First-principles data

h-BN [P63/mmc], B on N's site next to B on N's site, at the measured lattice, charge -1, spin 1/2, about Cs symmetry, nucleus: B with 2 N at 1.43 to 1.44 Å and 1 B at 1.60 Å, 1.6 Å from the atom with the most spin, mean of 2 alike | r2SCAN on HSE06 geometries (remark: in a test radical the isotropic part was over 25% off the all-electron value) | isotropic ¹¹B hyperfine coupling a: 15.4 MHz | axial ¹¹B hyperfine coupling b (A∥ = a + 2b): 5.59 MHz